{"compound": "MgHg2Zn2Te5", "space_group": "R3m", "method": "LDA", "m_h* (harmonic average over directions) [m_e]": 0.119}
{"compound": "rhombohedral Ga5N2P2Sb", "space_group": "R3m, no. 160", "method": "N12", "heat of formation [eV per atom]": -0.04}
{"compound": "double perovskite Ba2ScNbO6", "system": "8 GPa", "method": "r2SCAN", "V/N [Å³ per atom]": 13.4}
{"compound": "monoclinic Fe2Sb2O7", "space_group": "C2/m, no. 12", "system": "cell parameters taken from Fe2As2O7", "method": "PBEsol", "magnetization M [Bohr magnetons per atom]": 0.75}